DFT results

According to r2SCAN+rVV10, acetylacetone (enol) adsorbed on β-Si3N4(0001) with 6.0 OH and 6.0 NH per nm² (coverage 0.67 per nm², intact) (remark: the surface is metastable, as it has a lower form) has a shortest hydrogen bond (O-H···O, from the surface's H to the acceptor) of 1.64 Å, a largest change in O-H bond length on adsorption of -0.020 Å, a largest change in C-O bond length on adsorption of 0.017 Å and a largest change in C-C bond length on adsorption of -0.012 Å.

At the r2SCAN+rVV10 level, BuOH adsorbed on amorphous SiO2 with 4.1 OH per nm² (coverage 0.69 per nm², intact) (remark: one small patch, and a learned potential made the glass; the surface is metastable, as it has a lower form) shows a shortest hydrogen bond (O-H···O, from the surface's H to the acceptor) of 1.59 Å, a largest change in C-O bond length on adsorption of 0.018 Å and a largest change in O-H bond length on adsorption of 0.012 Å.